NH₂/NH-terminated β-Si₃N₄(0001) (6.0 NH₂ nm⁻², 6.0 NH nm⁻²), band of the symmetric Si-C stretch of CH3 bonded to Si (mixed with the symmetric Si-N stretch of NH bonded to two Si; 2 modes per cell) at the reacting site after the step N-H* + SiMe3(NMe2) → N-SiMe2(NMe2)* + CH4, 1.5 nm² cell
functional: DFT-PBEsol
remark: not checked against measurements; the product may have lower forms
IR band intensity per simulation cell (electric field along the surface normal): 2.6 km/mol

amorphous gallium-zinc oxide (2:1 Ga:Zn), O atom (bonded to 2 Ga and 1 Zn; 3.15 Å from the defect) at interstitial H (charge -1; as H on metal; nearest metals Ga at 1.6 Å, Zn at 1.8 Å, Zn at 3.0 Å, Ga at 3.4 Å and Ga at 3.4 Å)
functional: DFT-r2SCAN
remark: such values missed their lab check; a learned potential made the glass; usually not the lowest form at this charge
C_Q (e²qQ/h) of ¹⁷O: 3.87 MHz
EFG asymmetry parameter η: 0.63

reaction Al(acac)Cl2* → AlCl2* + acac* on Al/Cu-terminated θ-CuAl2(101), acac: acetylacetonate
functional: rev-vdW-DF2
remark: DFT didn't follow the whole path
breaking Al-O bond distance at the TS: 1.84 angstrom
magnitude of the imaginary vibrational wavenumber at the saddle point, slab kept rigid: 38 cm^-1
q_Bader(ads) at the TS: -0.46 e
ZPE(TS) − ZPE(reactant state): -0.01 eV

pristine Pt(111), C atom (bonded to 2 O and C) of intact adsorbed acetic acid, coverage 0.94 per nm²
functional: r²SCAN ΔSCF on r²SCAN+rVV10 geometries
remark: not checked against measurements
work-function-corrected C 1s BE shift (adsorbate-free surface Φ added) relative to C bonded to 2 O and C in gas-phase AcOH: -1.70 eV
C 1s core-level shift in the initial-state approximation (referenced to C bonded to 2 O and C in gas-phase AcOH, with the pre-adsorption work function added): 1.91 eV
final-state contribution ΔE_final to the C 1s BE shift from C bonded to 2 O and C in gaseous AcOH (vacuum-referenced by adding the adsorbate-free surface's work function): -3.61 eV

α-GaN, complex of a vacant Ga site and Ge substituting for Ga (Va(Ga)–Ge(Ga)), net spin 3 μB at charge +1 and 2 μB at charge 0
functional: DFT-HSE06
remark: the spin is unsure; such values missed their lab check
emission FWHM at 0 K for electron capture in charge state +1: 0.31 eV

GeSe in non-crystalline form, reaction Ge-Se + H2 → Ge-H + H-Se of one molecule with one Ge-Se bond, at one 2.52 Å bond picked as typical, with the attacked Ge bonded to 3 Se, and the leaving Se to 2 Ge at an angle of 109° to the bond
functional: r²SCAN+rVV10
remark: barely checked against measurements; a learned potential made the glass; probably about 0.2 eV too low, to judge by coupled cluster on molecules; the attacked bond doesn't fully break; includes a lasting rearrangement of the glass
saddle-point energy (isolated molecule + pristine glass taken as zero): 1.66 eV

solute Mg atom at the [11̄0] symmetric tilt CSL boundary Σ27(115) in fcc Cu, substituting for Cu 1.0 Å from the boundary plane, one solute atom per 1.00 nm²
functional: DFT-r2SCAN
remark: this method missed its lab check
segregation energy relative to a substitutional site in bulk Cu (negative = favorable segregation): -0.27 eV

HfO₂ [Pca2₁], Zr substituting for Hf (Zr(Hf))
functional: DD-RSH-CAM
remark: the carriers may be the host's own; a charge may not be stable; a further charge may be stable
lowest stable charge state: -4 e

reaction Ru(chd)(CO)3* → Ru(CO)3* + chd* on Ru(0001) precovered with 7.5 CO per nm², 1.59 nm² cell, chd: 1,3-cyclohexadiene
functional: harmonic transition-state theory on rev-vdW-DF2
remark: this method missed its lab check on clean surfaces' barriers; the barrier may be too high, as the path starts above the reactants' lowest state; the path may rise further; only an estimate, as no saddle converged; may be too fast, as any rise to the separated fragments isn't counted
log10 k_fwd (s⁻¹) at 200 °C: -13.8
log10 k_fwd (s⁻¹) at 300 °C: -9.0
log10 k_fwd (s⁻¹) at 400 °C: -5.6
decadic logarithm of the reactive sticking coefficient at 300 °C in the absence of blocking by the layer: -0.9

zinc-blende GaAs, complex of an interstitial H atom and a vacant Ga site (Hᵢ–Va(Ga)), net spin 1 μB at charge -1 and 0 μB at charge -2
functional: DFT-r2SCAN
remark: such barriers missed their lab check, and real ones can be far lower
classical barrier to electron trapping by the defect in charge state -1, from configuration-coordinate curves: 0.42 eV
non-radiative electron-capture barrier by Marcus theory, starting from charge state -1: 0.81 eV
Marcus barrier for hole capture in charge state -2: 0.18 eV

4H-SiC [P63mc], Sc on Si's site next to vanadium (V, which isn't a vacancy) on Si's site, in its lowest form at each charge
functional: HSEsol
remark: not checked against measurements
defect relaxation volume in charge state -1 at EF = E_VBM: 12.9 Å³
relaxation volume in charge state -1 with the Fermi level at the conduction band minimum: 12.6 Å³
change in formation energy per unit tensile biaxial strain in the (001) plane for charge state -1 with the Fermi level at the valence band maximum: -364 meV/%
strain derivative of the defect formation energy for uniaxial stress along [100] (tensile strain positive), charge state -1, EF at the VBM, minimum over defect orientations: -163 meV/%
upper limit over orientations of the formation energy vs. tensile strain slope, uniaxial stress along [100], charge -1, Fermi energy at the valence band edge: -113 meV/%

CH₃CH₂CH₂ adsorbate on Ni₂Al₃(101̄1), Al-terminated
functional: RPBE//rev-vdW-DF2
remark: the same calculation in rev-vdW-DF2 missed its lab check
ΔEf [CH₄(g)/H₂(g) reference]: 1.81 eV

Mo(acac)3 adsorbed on H-precovered Mo(110) (9.1 H/nm²), 1.75 nm² cell, acac: acetylacetonate
functional: rev-vdW-DF2
Bader charge on the adsorbate (net): -2.25 e
work function change upon adsorption, ΔΦ: -1.28 eV
harmonic ν_max of the adsorbate: 3110 cm^-1

amorphous indium-zinc oxide (1:5 In:Zn), O atom (neighbours Zn at 1.96 Å (which has 4 O), Zn at 1.98 Å (4 O), Zn at 2.13 Å (4 O), In at 2.17 Å (5 O); 2.84 Å from the defect) at an O vacancy (charge 0; the missing O was bonded to 4 Zn; nearest metals Zn at 1.7 Å, Zn at 1.9 Å, Zn at 2.1 Å, Zn at 2.8 Å and Zn at 2.9 Å), 1 eV broadening, energy scale calibrated to ZnO's measured peak
functional: LAK with a full core hole on r²SCAN geometries
remark: not checked against measurements; a learned potential made the glass; it may ionize in a larger cell
cross section at the 1st of 5 maxima in the O K-edge NEXAFS spectrum: 0.96 Mb
O K-edge absorption cross section at the 2nd of 5 peaks: 0.88 Mb
absolute height of the 3rd of 5 oxygen K-edge absorption peaks: 0.86 Mb
O K-edge XAS peak cross-section (peak 4 of 5): 0.43 Mb
O K-edge XAS peak cross-section (peak 5 of 5): 0.39 Mb

theta-Al₂O₃, complex of a vacant O site and Ga substituting for Al (Va(O)–Ga(Al)), charge -1, spin 1/2, on the Al site with 4 O at a mean 1.77 Å and the O site with 3 Al at a mean 1.79 Å, about C1 symmetry, nucleus: O with 2 Al at 1.80 to 1.84 Å and 1 Ga at 1.91 Å, 4.36 Å from the atom with the most spin
functional: DFT-HSE06
smallest-magnitude principal value of the ¹⁷O hyperfine tensor: -56.4 MHz
principal component of A(¹⁷O) with the second-largest magnitude: -57.0 MHz
largest-magnitude principal value of the ¹⁷O hyperfine tensor: -75.4 MHz
core-polarization contribution to the ¹⁷O isotropic hyperfine coupling constant: 3.92 MHz

nitrogen ingress at the Al/Ni-terminated (110) face of NiAl, the most weakly bound atom of an adsorbed layer of 10.0 N atoms/nm² (7 per cell), with the others left on the surface, from its most stable site on the surface to that up to 2.15 Å deep
functional: RPBE on rescaled rev-vdW-DF2 geometries
remark: not checked against measurements; the layer reconstructs the surface, and other reconstructions may be lower; metastable, as a structure with a displaced host atom lies over 1 eV lower
ZPE-uncorrected overall barrier: 1.76 eV

interstitial Ti in amorphous Ni₅₀Ta₅₀, relaxed from the largest voids, mean over sites
functional: RPBE on r²SCAN geometries
remark: not checked against measurements; a learned potential made the glass
solution energy relative to bulk Ti: 0.23 eV
solution energy at the saddle point of the lowest-barrier hop, relative to bulk Ti: 1.63 eV

a-InGaZnO₄ terminated by OH at an areal density of 6.9 nm⁻², band of the bend of OH bonded to Ga (the higher in wavenumber of 2 such; one mode per cell) at the reacting site after the step O-GaMe2* + H2O → O-GaMe(OH)* + CH4 (earlier: GaMe3 binds at O-H and loses Me as CH4), 1.2 nm² cell
functional: DFT-PBEsol
remark: not checked against measurements; one small patch, and a learned potential made the glass; the product may have lower forms
IR band intensity per simulation cell (electric field along the surface normal): 0.0 km/mol

gas-phase ion-pair formation e⁻ + Zr(OMe)4(SMe2) → Zr(OMe)4⁻ + Me2S⁺ + e⁻
functional: PBE0-D3(BJ)//ωB97X-D3(BJ)
remark: not checked against measurements
Eth (thermochemical, 0 K): 9.32 eV

OH-terminated α-cristobalite SiO₂(101) bearing 4.9 single Si–OH groups per square nanometer, Zr atom (in a molecule with no bond to the surface; bonded to 4 N) of intact adsorbed Zr(NEtMe)4, coverage 0.61 per nm²
functional: HSE06 ΔSCF on r²SCAN+rVV10 geometries
remark: not checked against measurements; at best metastable, as a reacted form is lower; less sure for a transition metal in a compound
core-level Zr 3d5/2 binding-energy shift (relative to Zr bonded to 4 N in gaseous Zr(NEtMe)4): 0.30 eV

gaseous La(NEtMe)2(OH), name: bis(ethylmethylamido)(hydroxo)lanthanum
functional: G0W0@ωB97X-D3(BJ)//ωB97X-D3(BJ)
remark: not checked against measurements
ionisation energy of occupied level 1, counted from the highest, degenerate levels grouped: 7.3 eV
ionisation energy of occupied level 2, counted from the highest, degenerate levels grouped: 7.6 eV
ionisation energy of occupied level 3, counted from the highest, degenerate levels grouped: 9.4 eV
ionisation energy of occupied level 4, counted from the highest, degenerate levels grouped: 9.8 eV
ionisation energy of occupied level 5, counted from the highest, degenerate levels grouped: 10.4 eV
ionisation energy of occupied level 6, counted from the highest, degenerate levels grouped: 12.0 eV

bare C54-TiSi2(001), surface Si atom (bonded to 2 Si and 4 Ti, and to S of the adsorbate; level with the adsorbate-free surface's top heavy atom) beside intact adsorbed SO2, coverage 0.64 per nm²
functional: PBEsol ΔSCF on r²SCAN+rVV10 geometries
remark: its lab check passed, but had no case like this; the thin slab distorts; the surface is metastable, as it has a lower form; at best metastable, as a reacted form is lower
Si 2p3/2 binding energy (referenced to the Fermi level, calibrated to one measured line): 99.55 eV
binding energy offset of the silicon 2p3/2 photoemission peak from the substrate's own peak: 0.39 eV

AuAl₂ [Fm3̄m], Ar hopping between interstitial positions, on the way Ar takes a site of Al and pushes that atom out, under 1 bar of Ar, as if the solution stayed dilute and no compound formed
functional: PBEsol + harmonic transition-state theory on rescaled r²SCAN geometries and vibrations
remark: not checked against measurements; one saddle of the network is mostly a move of host atoms, with an assumed prefactor
log10 P (permeability in atoms/m/s, T = 100 °C): -70.2
log10 P (permeability in atoms/m/s, T = 400 °C): -31.5
log10 P (permeability in atoms/m/s, T = 800 °C): -13.4

bare Ir(111) surface, band of the symmetric C-H stretch of CH3 bonded to N (5 modes per cell) at the reacting site after the step Ti(NMe2)4 → Ti(NMe2)3* + NMe2*, 1.0 nm² cell
functional: rev-vdW-DF2
remark: such values missed their lab check in r2SCAN+rVV10; the product may have lower forms
harmonic band position averaged over modes with intensities as weights: 2843 cm^-1